DFT results

compound	system	theory	remark	thermodynamic transition level ε(+1/0) relative to the valence band maximum of amorphous La2O3 [eV]
near-interfacial V_O defect containing 2 added F atoms, a-La2O3 on a-SiO2	1.8 Å into the amorphous La2O3 from interface 1	r²SCAN	one site in one model; a metastable level in HSE06; includes a wider rearrangement of the stack; the same calculation in HSE06 missed its lab check	0.54
an O vacancy with added 2 H near the interface of amorphous La2O3 on amorphous HfO2	0.5 Å into the amorphous HfO2 from interface 1	r²SCAN	one site in one model; a metastable level in HSE06; its depth differs with its charge; the same calculation in HSE06 missed its lab check	1.03